{"compound": "Mo6PtRh", "space_group": "Pm-3", "method": "DFT (r2SCAN)", "near-Fermi-level density of states (DOS, window half-width ≈ 0.2 eV) [states/eV per atom]": 1.181}
{"compound": "rhombohedral InFeB₂O₆", "space_group": "No. 148", "system": "uniaxial [112̄0] strain of +1%", "method": "DFT (PBEsol)", "remark": "not the ground state; without LO-TO splitting", "ω_max(Γ) [cm^-1]": 1206}
{"compound": "orthorhombic CrTiHfN₃", "space_group": "No. 44", "method": "BEEF-vdW", "near-Fermi-level density of states (DOS, window half-width ≈ 0.4 eV) [states/eV per atom]": 0.387, "spin polarisation in the vicinity of the Fermi level [%]": -13.67, "maximum atom-resolved spin moment [Bohr magnetons]": 2.435}
{"compound": "Ga7Al", "space_group": "P-6m2", "method": "hybrid DFT (HSE06)", "near-Fermi-level density of states (DOS, window half-width ≈ 0.2 eV) [states/eV per atom]": 0.377}
{"compound": "ZrNb3C4", "space_group": "Cmmm", "method": "SOGGA", "calculated energy band gap [eV]": 0.00}
{"compound": "cubic Sr₆SnPbNF", "space_group": "No. 216", "method": "SevenNet-0+D3(BJ) (machine-learned potential)", "ΔH_f [eV per atom]": -1.21}
{"compound": "tetragonal CaNi₂Sn₂O₇", "space_group": "No. 139", "method": "DFT (PBEsol)", "remark": "not the ground state", "incompressibility [GPa]": 155}
{"compound": "monoclinic AgCNS", "space_group": "No. 8", "method": "DFT (r2SCAN)", "highest Γ-point phonon frequency of the simulation cell [cm^-1]": 2204}
{"compound": "trigonal Sb₃AlN₃P", "space_group": "No. 156", "method": "hybrid DFT (HSE06)", "remark": "doubtful: it includes the strain energy of another functional's geometry", "ΔH_f [eV per atom]": 0.27}
{"compound": "tetragonal Mg₆SiAl", "space_group": "No. 123", "method": "DFT (r2SCAN)", "bulk resistivity at room temperature [μΩ cm]": 9.4}
{"compound": "trigonal MgCO₃", "space_group": "No. 150", "system": "uniaxial [0001] strain of +2%", "method": "MS0", "elastic strain energy [meV atom⁻¹]": 1.513, "uniaxial stress σ (positive in tension) [GPa]": 2.994}
{"compound": "trigonal Cd₃HgBe₂Te₆", "space_group": "No. 156", "method": "DFT (PBEsol)", "electron effective mass m* [mₑ]": 0.07}